PET-OMAD-S (machine-learned potential) run on RbCuTe in P4/nmm, #129, under biaxial strain of -0.5% in the (001) plane finished: cell volume per atom = 28.1 Å³ per atom